Simulation summary

CdGa$_2$TeSe$_3$ (space group P1); r2SCAN+rVV10; electron mass (at 20° from a) 0.15 m_e; electron mass (at 19° from b) 0.16 m_e; electron mass (at 12° from the normal to the ab plane) 0.24 m_e